DFT results

compound  symmetry  method  remark  energy of formation [eV/atom]  expt.
TaNbCo  P4/nbm  optPBE-vdW  doubtful: it includes the strain energy of another functional's geometry  -0.22  -
beta-FeB  Pnma  WC  doubtful: it includes the strain energy of another functional's geometry  -0.44  formation enthalpy = -71.13 kJ/mol (298 K)
CuIn2SbSe2  I-4m2  PBEsol  -  -0.24  -
LaAgGa  P63/mmc  PET-OMat-S (machine-learned potential)  -  -0.48  -
In3Al2P3Sb2  Imm2  WC  doubtful: it includes the strain energy of another functional's geometry  -0.20  -
YSi3  Pm-3m  LDA  -  -0.31  -
LiAg2SbCl6  R3  r2SCAN  -  -1.03  -
CsTaF6  R-3  LDA  doubtful: it includes the strain energy of another functional's geometry  -3.49  -
Ba2IrO6  Fm-3m  SCAN  doubtful: it includes the strain energy of another functional's geometry  -1.81  -
RbKNaSb  P-3m1  PBEsol  -  -0.42  -
NiPtSi4  P21212  HSE06  -  -0.35  -
LiZrPdAl  P-43m  r2SCAN+rVV10  doubtful: it includes the strain energy of another functional's geometry  -0.53  -
Cd2SbCl  R3m  PBEsol  -  -0.26  -
In3S4  Fd-3m  r2SCAN  -  -0.70  -
Mn2OsSi  F-43m  SevenNet-l3i5 (machine-learned potential)  -  -0.31  -
AgCuBr6  P312  LDA  doubtful: it includes the strain energy of another functional's geometry  -0.37  -